Calculated properties

Formula	Case	Functional	Average length of the stretching bonds [Å]
α-cristobalite SiO2(101) with 4.9 single silanols per nm²	band of the O-H stretch of hydrogen-bonded OH bonded to Si (one mode per cell) at the reacting site before the step O-MoCl4* + H2O → O-MoCl3(OH)* + HCl (earlier: MoCl5 binds at O-H and loses Cl as HCl), 1.6 nm² cell	PBEsol	0.985